Computed values

With PBE0-D3(BJ)//ωB97X-D3(BJ), we obtain for the gas-phase ion-pair formation e⁻ + SiMeEt → SiMe⁺ + C2H5⁻ + e⁻ (remark: not checked against measurements) a thermochemical onset at 0 K of 10.35 eV.
With rev-vdW-DF2, we obtain for HN(CH3)2 on Al-terminated Al3Ti(110) a shortest interfacial N–Al bond, adsorbate N to surface Al of 2.11 Å and an internal C-N bond length of the adsorbate of 1.48 Å.
Calculations on an antiparallel bilayer of WS2 on MoS2 sliding from AbA BaB to AbA CbC stacking (sites lettered from the bottom, anions in capitals, strained to a common lattice) with r2SCAN+rVV10 (remark: not checked against measurements) yield an a of 3.172 Å, an isotropic in-plane strain imposed on the MoS2 layer of 0.03 %, an isotropic in-plane strain imposed on the WS2 layer of -0.03 %, a change in the electrostatic potential discontinuity, top-side minus bottom-side vacuum of -1.4 mV, a switchable P_2D (half the absolute change in vertical dipole per area) of 0.006 pC/m and an interlayer adhesion energy in AbA BaB stacking of 21.84 meV/Å^2.
With HSE06-D3(BJ), we obtain for the band of the antisymmetric Hf-Cl stretch of Cl bonded to Hf (one mode per cell) at the reacting site after the step N-H* + HfCl4 → N-HfCl3* + HCl on NH2-functionalized (101) face of α-cristobalite SiO2 (4.9 groups/nm²) (simulation cell of 1.6 nm²) (remark: one of several forms of this termination; the product may have lower forms) a ⟨d⟩ of the stretching bonds of 2.408 Å.
Calculations on an Y atom occupying a Si lattice site in β-trisilicon tetranitride with r²SCAN (remark: the spin is unsure) yield a number of unpaired spins in charge state 0 of 1, a number of unpaired spins in charge state -1 of 0.0 and a local magnetic moment on the Y atom in charge state 0, within its PAW sphere of 0.00 Bohr magnetons.
With RPBE//rev-vdW-DF2, we obtain for Mo(CH2CHCH2)Cp(CO)2 adsorbed on Mo(111) (remark: the same calculation in rev-vdW-DF2 missed its lab check; some starts fell apart, so it may be short-lived) an adsorption energy (negative values indicate binding) of -1.06 eV and a ΔE_f [Mo(s), CH4(g), H2O(g), H2(g) reference] of 12.66 eV.
Calculations on a surface O atom (bonded to Ga and In, and to O of the adsorbate; 2.3 Å below the adsorbate-free surface's top heavy atom) beside adsorbed atomic O on bare amorphous InGaZnO4 substrate (adsorbed at a surface density of 0.86 × 10¹⁴ per cm²) with r2SCAN+rVV10 (remark: one small patch, and a learned potential made the glass; a bond of the surface opens) yield a bond length d(O-Ga) of 1.96 Å, a bond length d(O-In) of 2.33 Å and a length of the O–O bond to the adsorbate of 1.49 Å.
Calculations on an Ir atom occupying a Ga lattice site in zinc-blende gallium(III) arsenide in F-43m, cubic with HSE (remark: spin-orbit coupling matters here, and is left out; less sure for a partly filled d or f shell) yield a transition level ε(+/0) measured from the VBM of 0.48 eV, a transition level ε(+/0) measured down from the CBM of 0.88 eV, a transition level ε(0/−) measured from the VBM of 0.99 eV and a transition level ε(0/−) measured down from the CBM of 0.36 eV.
Calculations on a C atom (in C6H15O3Si; bonded to 2 H, O and C; C-O 1.45 Å, C-C 1.51 Å) of reacted Si(OEt)4 (split into C6H15O3Si (on Ir and O) and C2H5O (on Ir)) on Ir(111) with one fcc-bound O atom per four top-layer Ir atoms (2×2 periodicity) (adsorbed at a surface density of 0.98 × 10¹⁴ per cm²) with PBEsol ΔSCF on r2SCAN+rVV10 geometries (remark: its lab check passed, but had no case like this; other products may be lower) yield a C 1s core-electron binding energy (CEBE) from E_F on a scale anchored to one measured line of 285.74 eV.
Calculations on the reaction Ge-S + HF → Ge-F + H-S of one molecule with one Ge-S bond in amorphous GeS2 (at one 2.14 Å bond picked for a low product, with the attacked Ge bonded to 3 S, and the leaving S to 2 Ge at an angle of 100° to the bond, in the product) with r2SCAN+rVV10 (remark: a learned potential made the glass; the molecule splits at another bond first; the attacked bond doesn't fully break) yield a partial charge of the attacked germanium from Bader analysis of 1.69 e, a leaving S Bader charge of -0.35 e, a Bader charge q of the F from the incoming molecule of -0.71 e and a partial charge (Bader) on the transferred H of 0.08 e.
Calculations on the gas-phase reaction NiCl2(thf) → NiCl2 + THF (thf: tetrahydrofuran) with a collision-limit estimate on ωB97M-V//PBE0-D3(BJ) (remark: not checked against measurements) yield a log₁₀ of the upper-bound high-pressure-limit rate coefficient in s⁻¹ at 200 °C of 5.9, a log₁₀ of the upper-bound high-pressure-limit rate coefficient in s⁻¹ at 300 °C of 7.9 and a log₁₀ of the upper-bound high-pressure-limit rate coefficient in s⁻¹ at 400 °C of 9.2.
With r2SCAN+rVV10//rev-vdW-DF2, we obtain for an adsorbate layer of SiCl on Mo3Si(110) with Si termination (A = 1.35 nm²) (remark: not checked against measurements) a coverage-dependent average formation energy per adsorbate, θ = 0.7 nm⁻², relative to SiH4, HCl and H2 in the gas phase of -1.52 eV, a coverage-dependent average formation energy per adsorbate, θ = 3.0 nm⁻², relative to SiH4, HCl and H2 in the gas phase of -1.63 eV, a coverage-dependent average formation energy per adsorbate, θ = 4.4 nm⁻², relative to SiH4, HCl and H2 in the gas phase of -1.57 eV, a coverage-dependent average formation energy per adsorbate, θ = 5.9 nm⁻², relative to SiH4, HCl and H2 in the gas phase of -1.50 eV, a coverage-dependent average formation energy per adsorbate, θ = 7.4 nm⁻², relative to SiH4, HCl and H2 in the gas phase of -1.43 eV and a coverage-dependent average formation energy per adsorbate, θ = 8.9 nm⁻², relative to SiH4, HCl and H2 in the gas phase of -1.29 eV.
With r2SCAN+rVV10 with PBEsol's Born charges and ε∞, we obtain for Al-substituted rutile TiO2 with interstitial hydrogen (8-f.u. supercell, 1 Al_Ti, 1 H_i) (IrO2-clamped (110) epitaxial film, most stable arrangement identified, space group P1, ideal rutile axis convention with a ≤ b, fixed-strain monodomain values at 0 K) (remark: this method missed its lab check; the cell is polar, so this may be a frozen ferroelectric's response; r2SCAN+rVV10 missed a lab check of how strain shifts anatase's soft mode; undoped rutile TiO2 comes out much too soft) a change in out-of-plane polarization from 0 to 1 MV/cm, for the softer sign of the field of 8.72 μC/cm² and an ESD (1 MV/cm, field normal to film, softer sense) of 4.46 J/cm³.
Calculations on the reaction SiH2(g) + CH3* → CH2(SiH3)* (insertion in a surface bond) at a surface Si atom at a step's edge on stepped (000-1) surface of 4H-SiC (bilayer step height), all other surface sites capped by H (co-adsorbed H on an adjacent Si, slab supercell with 2.62 nm² surface area per side) with transition-state theory on rev-vdW-DF2//r2SCAN+rVV10 (remark: not checked against measurements) yield a log10(k/s⁻¹) from the adsorbed state at 1100 °C of 9.2.
With r2SCAN+rVV10, we obtain for (Al_Hf, V_O) defect pair at the 180° domain wall parallel to (100) in the polar orthorhombic Pca2₁ phase of Hf0.5Zr0.5O2 (cation layers stacked alternately along c, same tetragonal pattern and aligned polar layers across the wall, defect (q = +1) on nonpolar parent sites (0, 0, 0) and (0.25, -0.25, -0.25), O site of coordination number 3, one defect for every 51 Å² of wall) (remark: not checked against measurements; uncorrected for its images' field, which can attract the wall) an unsigned energy difference of the defect between the two domains of 0.435 eV.
With B2GP-PLYP-D3(BJ)//ωB97X-D3(BJ), we obtain for the gas-phase electron-impact dissociative ionization e + POBr2 → PBr2⁺ + O + 2e (remark: not checked against measurements) a thermochemical onset at 0 K of 13.19 eV.